Calculated properties

formula & functional & net magnetic moment [μB/atom] \\
\hline
fayalite (Fe2SiO4) & r2SCAN+U & 0.00 \\